Simulation summary

epsilon-nickel nitride by r2SCAN → relative volume increase due to zero-point motion 0.67 % of volume, average atomic volume at 300 K 9.71 Å³/atom, mass density at 300 K 8.12 g/cm3, static bulk modulus 219 GPa, bulk modulus of elasticity at 0 K 212 GPa, bulk modulus of elasticity at 300 K 207 GPa [observed: Ni3N (hexagonal, P6322): density = 7.66 g/cm³]